At the r2SCAN with independent particles and r2SCAN's gap, where absorption reaches 1 per μm level, beta-MgMoO4 (C2/m) (gap: own, wavelength: 589, thickness: 500) (remark: by direct transitions alone, 0.17 eV above the indirect gap) shows a photon energy at α = 1 × 10⁴ cm⁻¹ of 4.28 eV.
According to r2SCAN+rVV10, trigonal NaGeSbTe3 (10-13) (P3m1) has a surface energy γ of 0.37 J/m2.